First-principles data

Within r²SCAN, CsRb2Bi in Fm-3m, #225 is found to have a V/N of 46.7 Å^3/atom.
Within GGA-PBEsol, Al2CO in P-4m2 (remark: without LO-TO splitting) is found to have a highest Γ-point phonon frequency of 798 1/cm.
Within r²SCAN, Nb3Co4Zn in R-3m, #166 (with the lattice vectors of Cr3Co4Zn) is found to have a softest optical mode frequency at q = 0 (negative if unstable) of 47.74 1/cm.
Within G0W0+BSE, wurtzite AlAs in P63mc, #186 (uniaxially strained by +1.2% along [0001]) is found to have a refractive index n at 589 nm with electron-hole interaction of 3.241. In experiments on unstrained AlAs (F-43m), the refractive index is 3.2 (300 K).
Within HSE, WTiS2Se2 in R3m, #160 (remark: doubtful: it includes the strain energy of another functional's geometry) is found to have a formation energy of -0.97 eV/atom.
Within r²SCAN, cubic antiperovskite La3AlC (with the lattice vectors of La3AlO) is found to have an average nearest-neighbor distance of 2.728 Å and a mean bond length between the C site and its 6 nearest neighbours of 2.519 Å.
Within HSE06+D3, SbSeCl in P3m1 is found to have a calculated energy band gap of 1.55 eV.
Within HSE, SrTi2Ir3 in P4/mmm, #123 is found to have a stiffness matrix element C33 of 289.8 GPa, a stiffness matrix element C44 of 57.27 GPa, a Hill-averaged Poisson ratio of 0.291, an aggregate compressional wave velocity VP of 4.544 km s⁻¹, a transverse elastic wave velocity in the polycrystal of 2.467 km s⁻¹ and a Debye characteristic temperature from elastic data of 317.8 K.
Within PET-OMat-S+D3(BJ) (machine-learned potential), B4PAsSb2 in R3m, #160 is found to have a GH of 98.51 GPa, a Hill Young's modulus EH of 232.3 GPa, a stiffness matrix element C11 of 258.3 GPa, a stiffness matrix element C12 of 56.91 GPa, a stiffness matrix element C13 of 41.23 GPa and a stiffness matrix element C33 of 291.9 GPa.
Within r²SCAN+D3(BJ), NbWSSe3 in P3m1, #156 (+1.6% isotropic strain within the (0001) plane) is found to have a V/N of 21.2 Å^3/atom.
Within vdW-DF2, BaAg2AlS4 in I222, #23 is found to have a density of states within about 0.2 eV of the Fermi energy of 0.432 states/eV per atom.
Within HSE, BaPtAu4 in Cmmm, #65 (1 GPa) is found to have a V/N of 21.4 Å^3/atom.
Within r²SCAN, Fr2MoAgBr6 in Fm-3m, #225 is found to have an orientationally averaged effective hole mass (harmonic average) of 2.418 m_e and a largest local magnetic moment (spin contribution) of 2.426 μB.
Ca2RhNiZn in Imm2, #44 (6 GPa) was studied in PET-OMat-S (machine-learned potential), where its V/N equals 18.5 Å^3/atom.
Within PET-OMAD-S (machine-learned potential), In2GaN3 in P3m1 is found to have a softest optical mode frequency at q = 0 (negative if unstable) of 68.77 1/cm.
Within PBEsol+D3(BJ), KMg4SbBi2 in P4/mmm, #123 (uniaxially strained by +1.6% along [001]) is found to have a calculated energy band gap of 0.48 eV.
Within r²SCAN, Ba2LiCu in P4/mmm is found to have a V/N of 36.2 Å^3/atom.
HgZn3SeTeS2 in Pmm2, #25 was studied in r²SCAN, where its conduction-band effective mass equals 0.11 m_e.
Within GGA-PBEsol, Cu2SiO3 in Cmc21 is found to have a softest optical mode frequency at q = 0 (negative if unstable) of 32.83 1/cm, an average high-frequency dielectric constant of 4.269 and an orientationally averaged refractive index in the long-wavelength limit of 2.066.
NbPd2 in Cmcm, #63 was studied in rSCAN, where its density of states within about 0.2 eV of the Fermi energy equals 0.834 states/eV per atom.
Within r²SCAN+D3(BJ), Sc4RhIn in P4/mmm, #123 (with the lattice vectors of Hf4RhIn) is found to have a density of states within about 0.2 eV of the Fermi energy of 0.470 states/eV per atom, a spin polarization near the Fermi level of 11.02 % and a largest local magnetic moment (spin contribution) of 0.562 μB.
Within GGA-PBEsol, Mg4GeSe2S3 in Cm is found to have a bulk modulus K of 71 GPa.
PtAl6 in C2/m, #12 was studied in MACE-MPA-0 (machine-learned potential), where its GH equals 25.75 GPa, its Hill Young's modulus EH equals 71.16 GPa, its Hill-averaged Poisson ratio equals 0.382, its aggregate compressional wave velocity VP equals 5.010 km s⁻¹, its transverse elastic wave velocity in the polycrystal equals 2.192 km s⁻¹ and its Debye characteristic temperature from elastic data equals 293.7 K.
CdIn4P4S in R3m was studied in GGA-PBEsol, where its V/N equals 25.3 Å^3/atom.